{"formula": "Sr₃Pd₈Au", "sg": "C2/m, no. 12", "case": "neutral palladium-site vacancy (V_Pd) (6-fold site), 36 atoms per supercell, pure elements as reference", "xc": "GAM", "remark": "doubtful: it includes the strain energy of another functional's geometry", "ΔEf [eV]": 0.54}
{"formula": "Ba2Ag3In6", "sg": "P31m", "case": "neutral In vacancy (4-fold site), 33-atom cell, from the pure elements", "xc": "HSE06", "remark": "doubtful: it includes the strain energy of another functional's geometry", "ΔEf [eV]": 1.24}
{"formula": "LaZrGe", "sg": "P4/nmm, no. 129", "case": "neutral zirconium-site vacancy (V_Zr), 24 atoms per supercell, pure elements as reference", "xc": "HSE06", "remark": "doubtful: it includes the strain energy of another functional's geometry", "ΔEf [eV]": 1.75}
{"formula": "Mo₂CSi", "sg": "P6̄m2, no. 187", "case": "neutral interstitial hydrogen (Hᵢ), 36 atoms per supercell, pure elements as reference", "xc": "LDA", "remark": "doubtful: it includes the strain energy of another functional's geometry", "ΔEf [eV]": -0.12}
{"formula": "CaLa₃Te₄", "sg": "P6₃/mmc, no. 194", "case": "neutral lanthanum-site vacancy (V_La) (site 2 of 2), 64 atoms per supercell, pure elements as reference", "xc": "r2SCAN", "ΔEf [eV]": 1.58}
{"formula": "Sn₂ZnO₃", "sg": "Pmn2₁, no. 31", "case": "neutral oxygen-site vacancy (V_O) (next to 2 Sn and 1 Zn), 24 atoms per supercell, pure elements as reference", "xc": "MACE-MPA-0 (machine-learned potential)", "remark": "doubtful: it includes the strain energy of another functional's geometry", "ΔEf [eV]": 3.22}
{"formula": "K3NaZn2Sn2", "sg": "Pm", "case": "neutral Zn-on-Na antisite, 32-atom cell, from the pure elements", "xc": "vdW-DF2", "remark": "doubtful: it includes the strain energy of another functional's geometry", "ΔEf [eV]": 0.94}
{"formula": "TiMo₆Al", "sg": "C2/m, no. 12", "case": "neutral molybdenum-site vacancy (V_Mo) (next to 1 Al, 10 Mo and 3 Ti), 24 atoms per supercell, pure elements as reference", "xc": "HSE06", "remark": "doubtful: it includes the strain energy of another functional's geometry", "ΔEf [eV]": 3.98}
{"formula": "Ti₄AgIn₃", "sg": "I4/mmm, no. 139", "case": "neutral indium-site vacancy (V_In) (next to 4 In and 8 Ti), 32 atoms per supercell, pure elements as reference", "xc": "GAM", "remark": "doubtful: it includes the strain energy of another functional's geometry", "ΔEf [eV]": 3.05}
{"formula": "MgFeIr2", "sg": "Fm-3m", "case": "neutral Ir-on-Mg antisite, 32-atom cell, from the pure elements", "xc": "HSE06", "remark": "doubtful: it includes the strain energy of another functional's geometry", "ΔEf [eV]": 1.47}
{"formula": "YGaI₄", "sg": "C2/m, no. 12", "case": "neutral interstitial oxygen (Oᵢ), 36 atoms per supercell, pure elements as reference", "xc": "rVV10", "ΔEf [eV]": -1.38}
{"formula": "Sr₃Ca₄Zn", "sg": "P4/mmm, no. 123", "case": "neutral calcium-on-strontium antisite defect (Ca_Sr) (site 1 of 2), 32 atoms per supercell, pure elements as reference", "xc": "HSE06", "remark": "doubtful: it includes the strain energy of another functional's geometry", "ΔEf [eV]": -0.09}
{"formula": "MgHf₂Ga₉", "sg": "P4/mmm, no. 123", "case": "neutral gallium-on-hafnium antisite defect (Ga_Hf), 24 atoms per supercell, pure elements as reference", "xc": "PET-OMAD-S (machine-learned potential)", "ΔEf [eV]": 1.87}
{"formula": "In₂Ga₂S₃Se₃", "sg": "Cm, no. 8", "case": "neutral native gallium interstitial (Gaᵢ), 30 atoms per supercell, pure elements as reference", "xc": "r²SCAN+rVV10", "remark": "doubtful: it includes the strain energy of another functional's geometry", "ΔEf [eV]": -0.02}
{"formula": "La₂FeIr₄Ge₃", "sg": "P4̄m2, no. 115", "case": "neutral germanium-on-iridium antisite defect (Ge_Ir) (site 2 of 3), 30 atoms per supercell, pure elements as reference", "xc": "PBEsol", "remark": "not the ground state", "ΔEf [eV]": 1.41}
{"formula": "HfSTe", "sg": "P21/m", "case": "neutral S interstitial, 24-atom cell, from the pure elements", "xc": "rVV10", "ΔEf [eV]": 0.84}
{"formula": "La3PSe2", "sg": "C2/m", "case": "neutral Se vacancy (site 2 of 3), 36-atom cell, from the pure elements", "xc": "PBEsol", "ΔEf [eV]": 4.59}
{"formula": "In₄Ga₄P₇As", "sg": "P1, no. 1", "case": "neutral phosphorus-site vacancy (V_P) (site 3 of 7), 32 atoms per supercell, pure elements as reference", "xc": "AM05", "remark": "doubtful: it includes the strain energy of another functional's geometry", "ΔEf [eV]": 1.93}
{"formula": "Ti₃Pt₂PdZnIn₂", "sg": "Amm2, no. 38", "case": "neutral platinum-site vacancy (V_Pt), 27 atoms per supercell, pure elements as reference", "xc": "PBEsol", "ΔEf [eV]": 3.39}
{"formula": "Pt₅Al", "sg": "P4/mmm, no. 123", "case": "neutral platinum-site vacancy (V_Pt) (site 2 of 3), 54-atom host supercell, Al-rich regime", "xc": "r2SCAN", "ΔEf [eV]": 0.80}
{"formula": "Ta₃RuSe₈", "sg": "Cm, no. 8", "case": "neutral tantalum-site vacancy (V_Ta) (site 1 of 2), 24 atoms per supercell, pure elements as reference", "xc": "r2SCAN", "remark": "doubtful: it includes the strain energy of another functional's geometry", "ΔEf [eV]": 5.04}
{"formula": "Ta4VN5", "sg": "P-6m2", "case": "neutral B interstitial, 40-atom cell, from the pure elements", "xc": "HSE06", "remark": "doubtful: it includes the strain energy of another functional's geometry", "ΔEf [eV]": 4.34}
{"formula": "Hf₃ZrTi₂N₆", "sg": "P1, no. 1", "case": "neutral titanium-site vacancy (V_Ti) (site 1 of 2), 36 atoms per supercell, pure elements as reference", "xc": "PBEsol", "ΔEf [eV]": 2.94}
{"formula": "SrCu₂GeS₄", "sg": "P3₂21, no. 154", "case": "neutral native strontium interstitial (Srᵢ), 24 atoms per supercell, pure elements as reference", "xc": "optB88-vdW", "remark": "doubtful: it includes the strain energy of another functional's geometry", "ΔEf [eV]": -0.85}
{"formula": "CuIn2Se3Cl", "sg": "P1", "case": "neutral In vacancy (site 2 of 2), 35-atom cell, from the pure elements", "xc": "r²SCAN+rVV10", "remark": "doubtful: it includes the strain energy of another functional's geometry", "ΔEf [eV]": 2.81}
{"formula": "YInSnBr₆", "sg": "P312, no. 149", "case": "neutral bromine-site vacancy (V_Br), 27 atoms per supercell, pure elements as reference", "xc": "MACE-MPA-0 (machine-learned potential)", "ΔEf [eV]": 2.30}
{"formula": "Mg₂IrAl₃", "sg": "R3̄m, no. 166", "case": "neutral interstitial hydrogen (Hᵢ), 24 atoms per supercell, pure elements as reference", "xc": "PET-MAD-S 1.6 (machine-learned potential)", "ΔEf [eV]": 0.51}
{"formula": "TaNb2W5", "sg": "I4/mmm", "case": "neutral Nb vacancy, 32-atom cell, from the pure elements", "xc": "HSE06", "remark": "doubtful: it includes the strain energy of another functional's geometry", "ΔEf [eV]": 5.74}
{"formula": "BeHgZn₂Te₄", "sg": "I4̄, no. 82", "case": "neutral interstitial copper (Cuᵢ), 32 atoms per supercell, pure elements as reference", "xc": "r²SCAN+D4", "ΔEf [eV]": 2.22}
{"formula": "V14MoIr", "sg": "P4/mmm", "case": "neutral V vacancy (site 5 of 5), 32-atom cell, from the pure elements", "xc": "r²SCAN+SOC", "remark": "doubtful: it includes the strain energy of another functional's geometry", "ΔEf [eV]": 3.02}
{"formula": "Y5ZrSb6", "sg": "C2/m", "case": "neutral Y interstitial, 36-atom cell, from the pure elements", "xc": "PET-OMAD-S (machine-learned potential)", "ΔEf [eV]": 2.85}
{"formula": "RuRh₂", "sg": "P3̄m1, no. 164", "case": "neutral interstitial hydrogen (Hᵢ), 27-atom host supercell, Ru-rich regime", "xc": "PBEsol", "ΔEf [eV]": 0.00}